DFT results

According to r²SCAN with HSE06 band edges, a substitutional Ru impurity at the Si site in 4H-SiC (on the 2b site with 4 C neighbours at a mean 1.89 Å, in the growth that favours it most, with chemical potentials relative to the elements of -0.73 eV for Ru and -0.59 eV for Si) (remark: an unsure finite-size correction; not checked against measurements) has an E_form at the VBM (q = -3) of 14.13 eV.
At the r²SCAN with HSE06 band edges level, the Cr interstitial in zinc-blende CdS (in the growth that favours it most, with chemical potentials relative to the elements of -0.35 eV for Cr) (remark: a lower state may be missing; not checked against measurements) shows an E_form at the VBM (q = +2) of -1.10 eV, an E_form at the VBM (q = +1) of -0.05 eV and a defect formation enthalpy with the Fermi energy at midgap of 1.00 eV.
According to r²SCAN with HSE06 band edges, interstitial Na in Pb2ZrTiO6 [R3m] (in the growth that favours it most, with chemical potentials relative to the elements of -1.66 eV for Na) (remark: a lower state may be missing; not checked against measurements) has an E_form at the VBM (q = +1) of 0.07 eV and a defect formation enthalpy with the Fermi energy at midgap of 2.01 eV.
At the r²SCAN with HSE06 band edges level, Mg on Hf's site in HfZrO4 [P-1] (an ordered alloy, in the growth that favours it most, with chemical potentials relative to the elements of -4.85 eV for Mg and -9.21 eV for Hf) (remark: not checked against measurements) shows an E_form at the VBM (q = 0) of 3.33 eV, an E_form at the VBM (q = -2) of 5.67 eV and a defect formation enthalpy with the Fermi energy at midgap of 0.29 eV.